Calculated properties

- gas-phase dissociative ionization e⁻ + AsMe2(OSiMe3) → AsMe(OSiMe3) + CH3⁺ + 2 e⁻: B2GP-PLYP-D3(BJ)//ωB97X-D3(BJ) (remark: not checked against measurements) thermochemical threshold energy at 0 K 12.43 eV
- gas-phase dissociative ionization e⁻ + Ti(MeCp)H3 → TiH3⁺ (rearranged) + MeCp + 2 e⁻: CCSD(T)//ωB97X-D3(BJ) (remark: not checked against measurements; a large triples correction) thermochemical threshold energy at 0 K 11.53 eV
- gas-phase dissociative ionization e⁻ + BCpMe2 → BCpMe⁺ + CH3 + 2 e⁻: r2SCAN-D4//ωB97X-D3(BJ) (remark: not checked against measurements) thermochemical threshold energy at 0 K 8.39 eV
- the gas-phase dissociative ionization e⁻ + GaMe3(py) → GaMe3 + pyridine⁺ + 2 e⁻, py: pyridine: r2SCAN-D4//ωB97X-D3(BJ) (remark: not checked against measurements) thermochemical threshold energy at 0 K 9.63 eV
- gas-phase DEA channel TaCl4(NiPr2) + e⁻ → TaCl4⁻ + NiPr2: r2SCAN-D4//ωB97X-D3(BJ) (remark: not checked against measurements; a ground state's spin is unsure) thermochemical threshold energy at 0 K 1.44 eV
- gas-phase dissociative ionization e⁻ + Cu(thd)2 → Cu(thd)⁺ + thd + 2 e⁻, thd: 2,2,6,6-tetramethyl-3,5-heptanedionato: B2GP-PLYP-D3(BJ)//ωB97X-D3(BJ) (remark: not checked against measurements) thermochemical threshold energy at 0 K 11.02 eV
- gas-phase dissociative ionization e⁻ + Mg(NH2)(NHtBu) → Mg(NH2)⁺ + NHtBu + 2 e⁻: ωB97M-V//ωB97X-D3(BJ) (remark: not checked against measurements) thermochemical threshold energy at 0 K 10.39 eV
- formation of the Fe(CO)3⁺/Br⁻ ion pair in electron collisions with free FeBr(CO)3 molecules: CCSD(T)//ωB97X-D3(BJ) (remark: not checked against measurements; some of this molecule's thresholds have a large triples correction; a ground state's spin is unsure) thermochemical threshold energy at 0 K 7.01 eV
- gas-phase dissociative ionization e⁻ + LaEt2(OH) → LaEt(OH) + C2H5⁺ + 2 e⁻: r2SCAN-D4//ωB97X-D3(BJ) (remark: not checked against measurements) thermochemical threshold energy at 0 K 10.57 eV
- dissociative ionization of gaseous TaF4(NH2) into TaF3(NH2) + F⁺ + 2 e⁻ by electron impact: CCSD(T)//ωB97X-D3(BJ) (remark: not checked against measurements) thermochemical threshold energy at 0 K 23.61 eV
- gas-phase dissociative electron attachment e⁻ + SbH(tBu)2 → Sb(tBu)2⁻ + H: CCSD(T)//ωB97X-D3(BJ) (remark: not checked against measurements) thermochemical threshold energy at 0 K 1.61 eV
- the gas-phase dissociative ionization e⁻ + HfCl2(NMe2)2 → HfCl2(NMe2) + NMe2⁺ (rearranged) + 2 e⁻: PBE0-D3(BJ)//ωB97X-D3(BJ) (remark: not checked against measurements) thermochemical threshold energy at 0 K 9.90 eV
- SiCl2⁻ formation by DEA to SiCl2·THF with loss of THF in the gas phase, thf: tetrahydrofuran: CCSD(T)//ωB97X-D3(BJ) (remark: not checked against measurements) thermochemical threshold energy at 0 K -0.35 eV
- gas-phase dissociative ionization e⁻ + Me2S2 → SMe⁺ (rearranged) + SMe + 2 e⁻, parent molecule: dimethyl disulfide: r2SCAN-D4//ωB97X-D3(BJ) (remark: not checked against measurements) thermochemical threshold energy at 0 K 10.62 eV
- gas-phase ion-pair formation e⁻ + InMe2(iPr-amd) → InMe2⁺ + iPr-amd⁻ + e⁻, iPr-amd: N,N'-diisopropylacetamidinato: PBE0-D3(BJ)//ωB97X-D3(BJ) (remark: not checked against measurements) thermochemical threshold energy at 0 K 7.64 eV
- gas-phase ion-pair formation e⁻ + In(NH2)(NHtBu)2 → In(NHtBu)2⁺ + NH2⁻ + e⁻: r2SCAN-D4//ωB97X-D3(BJ) (remark: not checked against measurements) thermochemical threshold energy at 0 K 8.20 eV
- the gas-phase dissociative ionization e⁻ + TeCl(NiPr2) → TeCl⁺ + NiPr2 + 2 e⁻: r2SCAN-D4//ωB97X-D3(BJ) (remark: not checked against measurements) thermochemical threshold energy at 0 K 10.59 eV
- gas-phase dissociative ionization e⁻ + MoCl2(PMe3) → MoCl2 + PMe3⁺ + 2 e⁻: CCSD(T)//ωB97X-D3(BJ) (remark: not checked against measurements) thermochemical threshold energy at 0 K 9.65 eV
- gas-phase dissociative electron attachment e⁻ + MoCl3(NCMe)2 → MoCl2(NCMe)2⁻ (rearranged) + Cl, NCMe: acetonitrile: ωB97M-V//ωB97X-D3(BJ) (remark: not checked against measurements) thermochemical threshold energy at 0 K 1.76 eV
- gas-phase DEA of Pt(OH)(Me-amd) releasing the Me-amd⁻ anion and neutral Pt(OH), Me-amd: N,N'-dimethylacetamidinato: B2GP-PLYP-D3(BJ)//ωB97X-D3(BJ) (remark: not checked against measurements) thermochemical threshold energy at 0 K 2.37 eV
- gas-phase dissociative ionization e⁻ + GaH(NMe2)2 → GaH(NMe2)⁺ + NMe2 + 2 e⁻: CCSD(T)//ωB97X-D3(BJ) (remark: not checked against measurements) thermochemical threshold energy at 0 K 9.88 eV
- the gas-phase ion-pair formation e⁻ + Co(CO)2(NO)(NMe3) → Co(CO)2(NMe3)⁺ + NO⁻ + e⁻: ωB97M-V//ωB97X-D3(BJ) (remark: not checked against measurements; spin-contaminated) thermochemical threshold energy at 0 K 7.19 eV
- gas-phase ion-pair formation e⁻ + Bi(NMe2) → Bi⁻ + NMe2⁺ (rearranged) + e⁻: CCSD(T)//ωB97X-D3(BJ) (remark: not checked against measurements; a ground state's spin is unsure) thermochemical threshold energy at 0 K 6.17 eV
- the gas-phase dissociative ionization e⁻ + Si(OMe)3(dmae) → Si(OMe)2(dmae)⁺ + OCH3 + 2 e⁻, dmae: 2-dimethylaminoethoxo: B2GP-PLYP-D3(BJ)//ωB97X-D3(BJ) (remark: not checked against measurements) thermochemical threshold energy at 0 K 8.91 eV